DFT results

Task: estimate the r2SCAN+rVV10 result for intermetallic MnNi<sub>3</sub>Ga<sub>2</sub> (space group P-3m1) (biaxially strained by -1.5% in the (0001) plane).
Answer: net magnetic moment μ 0.75 μB/atom

Task: estimate the HSE result for Hg<sub>3</sub>Mn<sub>3</sub>Se<sub>4</sub>Te<sub>2</sub> (space group P3m1) (remark: not the ground state).
Answer: electronic density of states near the Fermi level (within about 0.4 eV) 0.025 states/eV per atom, spin polarization near the Fermi level 83.68 % and max. atomic spin moment m<sub>s</sub> 4.593 μB